DFT (r2SCAN) gives Mg7Cd3Se2S8 (space group P3m1) a shear modulus of 19 GPa and a Young's modulus of 50 GPa.
DFT (r2SCAN) predicts that BaRuO4 (space group Pnma) has a volume of 16.5 Å³ per atom.
r2SCAN0 gives Sc2O3 (scandium(III) oxide) (space group C2/m) a computed least direct gap of 6.91 eV and a density of 3.85 g/cm³. When Sc2O3 (Ia-3) is measured, the band gap is 5.9 eV (single crystal). When Sc2O3 (body-centred cubic, Ia-3) is measured, the density is 3.864 g/cm³.
r2SCAN+rVV10 gives Cd5P2I4 (110) (space group Cm) a surface energy of 0.38 J/m².
DFT (r2SCAN) gives Ca9N (space group P-3m1) (nonmagnetic calculation) a computed band gap of 0.00 eV.
DFT (r2SCAN) predicts that the (110) surface of IrTaO4 (space group P-421m) has an ionization energy of 5.79 eV.
DFT (r2SCAN) gives Ca2Pd2Pt2P3 (space group I-4m2) a volume of 17.9 Å³ per atom.
Boltzmann equation in r2SCAN gives Ni5Al6O14 (space group C2/m) a share of the lattice thermal conductivity that is tunnelling between modes at 300 K by the Boltzmann equation in r2SCAN of 4.17 % and a mean width of the phonons, as a share of their frequency, at 300 K by the Boltzmann equation in r2SCAN of 1.13 %.
DFT (r2SCAN) predicts that CaPt2Si2 (space group I4/mmm) has a formation energy of -0.96 eV per atom.
r2SCAN+D4 gives Li4Cu2Te3 (space group P-3m1) a density of 4.76 g/cm³ and an energy above competing phases of 78 meV/atom.
DFT (r2SCAN) gives Ir2TeO6 (space group P42/mnm) a magnetic moment of 0.00 μB per atom.
DFT (r2SCAN) predicts that Ag2ZnSiO4 (space group Pc) has an electrons' distance to the next band at their edge of 3.45 eV, a holes' least distance to the next band, among the states near their edge of 0.00 eV, a hole mass in the lightest direction of 2.34 mₑ, a hole mass in the heaviest direction of 12.62 mₑ, a distance from the holes' edge to the other spin's of 0.00 eV and a holes' distance to the next band at their edge of 0.05 eV.
DFT (r2SCAN) gives TiV2B4 (101) (space group Immm) a work function of 4.41 eV.
HSE06 with independent particles, at long wavelengths gives PbSc2S4 (space group Pnma) (wavelength: 193) a long-wave refractive index by independent particles on HSE06's bands of 2.75 and a long-wave birefringence by independent particles on HSE06's bands of 0.030.
DFT (r2SCAN) predicts that the (111) surface of LiBeSb (space group F-43m) has a surface energy of 0.70 J/m².
r2SCAN+U, with HSE06's ε∞ gives Na4Li2Fe3(PO4)4 (space group P-1) a static dielectric constant of 14.2.